H-terminated Si(100)-(2×1) with one H per dimer atom, reaction Si-H* + SiMe3Cl → Si-Cl* + SiHMe3 (ligand's swap with surface hydrogen), 1.18 nm² cell / rev-vdW-DF2//r2SCAN+rVV10 (remark: not checked against measurements; the saddle covers only part of the step) / activation energy from the adsorbed state 1.50 eV / energy of the transition state above the separated reactants 1.19 eV / ΔE‡_rev (adsorbed products) 1.29 eV / energetic span of the reaction path, desorption included (largest rise from any state to a later one) 1.50 eV
methylated amorphous SiO2 (a model of SiOCH), with 2.8 Si-CH3 and 1.4 OH per nm², carrying the product of O-H* + Ru(EtCp)2 → O-Ru(EtCp)* + EtCpH, reaction Ru(EtCp)* + H2 → RuH(EtCp)* + H* (with that H on an atom that held the fragment), 1.45 nm² cell / r2SCAN+rVV10 (remark: not checked against measurements; one patch of a glass that a learned potential made; the precursor's own reaction is doubtful; the slab may have a lower form) / activation barrier from the adsorbed state 0.99 eV / saddle-point energy relative to the isolated reactants 0.46 eV / adsorbed-product state energy with respect to the isolated reactants 0.38 eV